Simulation summary

BLYP run on V3Ir2 (P4/mmm) finished: atomic volume = 14.4 Å^3/atom